1. Cs2Mo3O12Te in P63: DFT (r2SCAN) formation energy -2.04 eV per atom